LDA gives trigonal GeBiSb₃Te₇ (P3m1) (remark: doubtful: the gap is so narrow that the bands may be crossed or inverted) a calculated Eg (direct) of 0.042 eV. r²SCAN predicts that orthorhombic Al₂In₄B₂Sb₃As₅ (Amm2) (shear strain of +2.25% between the [100] and [010] directions) (remark: doubtful: the gap is so narrow that the bands may be crossed or inverted) has a calculated Eg (direct) of 0.081 eV.